Calculated properties

(100)-oriented ordered AlAs0.8Sb0.2 surface in I-4m2, 6.1-Å-thick slab by DFT-PBEsol → electron work function 4.8 eV